crystal, symmetry, system, method, remark, result
WCl5(ads) on bare β-phase Si3N4(0001), -, "adsorbed without dissociation, 0.67/nm²", rev-vdW-DF2//r²SCAN+rVV10, "not checked against measurements; partly dissociated, with a bond stretched by over 18%; the surface is metastable, as it has a lower form", "energy of adsorption, negative when adsorption is favorable -4.65 eV"
hydrogen diffusion from below toward the Pd(111) surface, -, "H adlayer of 10.1 atoms nm⁻² (6 per cell), least tightly bound atom moving from its most stable site in the top 2.15 Å back to the most stable site on the surface, others staying on the surface, no tunneling", BEEF-vdW + harmonic transition-state theory on rescaled rev-vdW-DF2 geometries and vibrations, not checked against measurements, decimal logarithm of the rate constant k in reciprocal seconds at 200 °C 11.7; decimal logarithm of the rate constant k in reciprocal seconds at 300 °C 11.9; decimal logarithm of the rate constant k in reciprocal seconds at 400 °C 12.0
antipolar orthorhombic Pbca Hf0.5Zr0.5O2 with an uncompensated oxygen-vacancy concentration of 3.12% of O sites, -, "coherent with the (111) plane of the polar phase at +2% biaxial strain, in its own most stable orientation, one SQS supercell (Hf16Zr16O62)", r2SCAN, not checked against measurements, total energy difference with respect to the Pca2_1 ferroelectric film -5.5 meV per formula unit
Al_4 cluster supported on a MoTe2 monolayer, -, prior to any reaction with the substrate, PBEsol, the same calculation in r2SCAN+rVV10 missed its lab check, energy difference between heaped or upright and flat-lying structures (former minus latter) 0.43 eV
a-InZnO (In:Zn = 2:1), -, "In atom (bonded to 5 O; 3.19 Å from the defect) at interstitial H (charge -1; as a hydroxyl; nearest metals Zn at 2.4 Å, In at 2.8 Å, In at 2.9 Å, In at 3.0 Å and In at 3.1 Å)", HSE06 on r²SCAN geometries, "such values missed their lab check, which had only other elements; a learned potential made the glass; metals trap two of the electrons, and in HSE06 such forms are almost never as stable as charge +1", ¹¹⁵In NQCC (C_Q) 128 MHz
O_i near the a-HfO2/a-SiO2 interface, -, "interface 2, 2.1 Å inside the a-HfO2, the 0 charge state binding to 1 Hf and 1 Si, the -2 state to 2 Hf and 1 Si", HSE06, one site in one model; a metastable level; the defect moves or rebonds away from this site; its depth differs with its charge; this method missed its lab check; includes rebonding, ΔQ (0/-1) 21.8 amu^½ Å
reaction Cu(hfac)(cod)(g) + 2 Al(CH3)3(g) → CuAl2(s) + cod(g) + CHCCHCCF2(g) + 2 HCHO(g) + 4 CH3F(g) + 1/2 H2(g), -, "cod: 1,5-cyclooctadiene, hfac: hexafluoroacetylacetonate", rev-vdW-DF2, "this method missed its lab check, putting depositions too far uphill", ZPE-uncorrected reaction energy (electronic energies only) 6.04 eV; Gibbs free energy of reaction at 200 °C and 1 bar partial pressure of each gas 2.02 eV; Gibbs free energy of reaction at 300 °C and 1 bar partial pressure of each gas 1.24 eV; Gibbs free energy of reaction at 400 °C and 1 bar partial pressure of each gas 0.48 eV
excess Sr atom dissolved in porous OSG (SiCOH) at two methyl groups per three Si, -, "+2 charge state, Fermi level at the middle of the gap, averaged over supercells using the most stable site in each", r2SCAN, not checked against measurements; the glass is a bond-switching model, insertion energy relative to bulk Sr -0.98 eV; solution energy relative to an isolated Sr atom -2.81 eV
bimolecular gas-phase exchange SiBr4 + SiH(CH3)3 → SiHBr3 + SiBr(CH3)3, -, -, ωB97M-V//ωB97X-D3(BJ), -, ratio of the Eckart tunneling-corrected to the uncorrected rate constant for the highest TS at 100 °C 1; ratio of the Eckart tunneling-corrected to the uncorrected rate constant for the highest TS at 200 °C 1; ratio of the Eckart tunneling-corrected to the uncorrected rate constant for the highest TS at 300 °C 1; ratio of the Eckart tunneling-corrected to the uncorrected rate constant for the highest TS at 400 °C 1
single Sb adatom at an A step (with a square microfacet) of Zn(0001), -, -, transition-state theory on RPBE with r²SCAN+rVV10's prefactor, "the same calculation in r2SCAN+rVV10 missed its lab check on barriers; only a scale, as the barrier is under 3 kT", "intralayer hop rate per path on the terrace, 250 °C 1.1e+11 s⁻¹; intralayer hop rate per path on the terrace, 400 °C 2.1e+11 s⁻¹"
a single Fe adatom at an A step (with a square microfacet) of Os(0001), -, -, r²SCAN+rVV10, -, first-neighbor distance to Os at the foot of the step 2.48 Å; atoms-in-molecules (Bader) charge at the step foot 0.52 e; size of the Hirshfeld local spin moment at the step foot 3.22 μB
diffusion of the interstitial H along the coincidence interface of tetragonal MoSi2(110) with Ta-terminated WC-type TaN(0001), -, "4:9 surface unit cells, twist angle 0.1°, in-plane strain in TaN of 2.8% and 2.5%", RPBE, the same calculation in r2SCAN missed its lab check; an idealized interface, "ΔE_seg (reference: same defect in bulk MoSi2, negative = segregation favored) -1.01 eV"
reaction Cu(dmap)2* → Cu(dmap)* + dmap* on Al/Cu-terminated η2-CuAl(001) (axes b < c < a), -, dmap: 1-dimethylamino-2-propoxide, rev-vdW-DF2, this method missed its lab check; the saddle has no imaginary mode on a rigid slab; it probably has a faster way to split, reaction barrier measured from the adsorbed reactant 0.60 eV; energy of the activated complex relative to the reactant in the gas phase -4.40 eV
ferroelectric orthorhombic hafnium(IV) oxide, -, "oxygen–oxygen complex (O_i–O_i), charge +2, at a 3-fold site of O, C1 symmetry, local vibrational mode: the 2nd highest of 3, mainly a stretch of O-O", HSE06 at r²SCAN's lattice, "its lab check passed, but had no case like this", vibrational frequency in the harmonic approximation 1010 1/cm
amorphous HfO2 film on amorphous InGaZnO4, -, O atom (bonded to 3 Hf at 2.05 to 2.19 Å; 5.4 Å from the defect's centre; 4.1 Å into the amorphous HfO2 from the interface) at an O vacancy with added 2 F (charge 0; 0.8 Å into the amorphous HfO2 from the interface) in a stack, PBEsol ΔSCF on HSE06 geometries, atoms' shifts narrowly missed their lab check; one small model of the interface; includes a wider rearrangement of the stack; atoms move off their sites, "O 1s XPS peak shift toward higher binding energy from the average position inside the amorphous HfO2 before the defect is introduced -0.49 eV; initial-state contribution to the O 1s core-level shift relative to the mean line position inside defect-free amorphous HfO2 -0.49 eV; ΔBE(O 1s), final-state component, w.r.t. avg. BE inside defect-free a-HfO2 0.00 eV"
ruthenium monosilicide (RuSi), Pm-3m, diffusion of interstitial gallium, r2SCAN, not checked against measurements; sensitive to the numerical settings, "activation energy for migration in three dimensions 1.38 eV; dissolution energy of Ga at the rate-limiting saddle point (reference: bulk gallium) 8.09 eV; activation energy for migration as a true interstitial, with no stop on a host atom's site 1.27 eV"
alpha-Ga2O3, R-3c, "P on O's site, charge +5, P relaxed off the site, like an interstitial beside a vacancy", r2SCAN, -, on-site force constant of P along the softest direction 6.0 eV/Å²; intermediate principal on-site spring constant k_mid of phosphorus 36.3 eV/Å²; maximum principal value of the onsite force-constant tensor Φii of the phosphorus atom 50.5 eV/Å²
O_i in the interfacial region of HfO2 on Si(001), -, "0.6 Å into the Si from interface 2, the lower (001) face of Si against HfO2, bonded to 2 Si at charge 0, bonded to 1 Hf + 1 Si at charge -2", HSE06, one site in one model; one charge is only metastable; includes a wider rearrangement of the stack; its rebonding leaves an atom further out short of a bond; the defect moves or rebonds away from this site; its depth differs with its charge; this method missed its lab check; includes rebonding, ΔQ (0/-1) 13.4 amu^½ Å
one NO molecule on free-standing monolayer h-BN with a ten-atom hole (two fused rings) whose 8 rim atoms each carry one H, -, "the relaxed defect's two sides differ, and one is called the upper", transition-state theory on RPBE-D3(0) on r²SCAN+rVV10 geometries, "not checked against measurements; rough, by a factor of ten or more; no tunnelling", "log10(rate/s⁻¹) for single-pore barrier crossing from the gas (p = 1 bar, T = 25 °C) 6.7; log10(rate/s⁻¹) for single-pore barrier crossing from the gas (p = 1 bar, T = 400 °C) 6.5"
Ge(111) with one H on each top Ge atom, -, "etch step (*Ge)3Ge(NH2) + HF(g) → (*Ge)2GeF(NH2) + *GeH (HF breaking the Ge-Ge back bond), 1.25 nm² surface cell", transition-state theory on ωB97M-V//r²SCAN+rVV10, r2SCAN+rVV10 missed its lab check on barriers; a higher saddle may lie on the way; a lower path may exist, "log10 of the reaction rate per free site (s⁻¹) from the gas at 1 Torr and 25 °C -27.5; log10 of the reaction rate per free site (s⁻¹) from the gas at 1 Torr and 250 °C -14.5; log10 of the reaction rate per free site (s⁻¹) from the gas at 1 Torr and 600 °C -7.4; log10 of the rate coefficient in s⁻¹ for crossing the activation barrier from the adsorbed state, 25 °C -26.7; log10 of the rate coefficient in s⁻¹ for crossing the activation barrier from the adsorbed state, 250 °C -9.7; log10 of the rate coefficient in s⁻¹ for crossing the activation barrier from the adsorbed state, 600 °C -0.6"
substitutional Ga on one Sc site 4.8 Å below the Sc-terminated ScSi(010) surface, -, lattice constants c < a < b, BEEF-vdW on rescaled rev-vdW-DF2 geometries, "the same calculation in rev-vdW-DF2 missed its lab check on pure metals; run without spin, though it may be magnetic", "energy change on replacing one scandium atom with gallium drawn from gaseous GaH3 less 3/2 H2, the removed atom going to solid scandium 1.47 eV"
amorphous SiO2 with 4.1 OH groups per square nanometer, -, "reaction O-H* + O-B(OH)2* → (O)2B(OH)* + H2O (condensation; following O-H* + BCl3 → O-BCl2* + HCl and then O-BCl2* + H2O → O-BCl(OH)* + HCl and then O-BCl(OH)* + H2O → O-B(OH)2* + HCl; the grafted B is bonded to one O of the surface), 1.45 nm² surface cell", ωB97M-V//r²SCAN+rVV10 with a CCSD(T) cluster correction, not checked against measurements; one patch of a glass that a learned potential made, "energy change of reaction, final state = separated products 0.30 eV; reaction energy, final state = products on the surface before desorption -0.12 eV; ΔE_des of the gaseous product 0.41 eV"
clean Ru(0001), -, "band of the symmetric Ru-F stretch of F bonded to three Ru (one mode per cell) at the reacting site before the step WF5* → WF4* + F* (earlier: WF6 dissociates at its bond to F), cell area 1.0 nm²", rev-vdW-DF2, not checked against measurements, IR band intensity per simulation cell (electric field along the surface normal) 5.1 km/mol
wurtzite zinc monoxide, -, "silver–sulfur complex (Ag_Zn–S_O), energetically preferred configuration in each charge state", r2SCAN, not checked against measurements, minimum principal component of the elastic dipole tensor for q = 0 (positive = expansive) 12.2 eV; middle principal value of the elastic dipole tensor Pij at q = 0 (positive = expands the crystal) 18.2 eV; largest principal value of the elastic dipole tensor in charge state 0 (positive for lattice expansion) 18.2 eV